DFT results

- GeAl2S4 (space group #12): DFT (r2SCAN) average nearest-neighbor distance at the 6-coordinate Al site 2.434 Å
- Y3Al3In2N8 (space group P2/m): hybrid DFT (HSE06) average nearest-neighbor distance at the 6-coordinate Al site 2.277 Å
- Al3S4 (space group C2/m): DFT (r2SCAN) average nearest-neighbor distance at the 6-coordinate Al site 2.463 Å
- Bi2AlS4Cl (space group #12): DFT (r2SCAN) average nearest-neighbor distance at the 6-coordinate Al site 2.462 Å
- AlBi3Mo4N12 (space group #5): hybrid DFT (HSE06) average nearest-neighbor distance at the 6-coordinate Al site 2.134 Å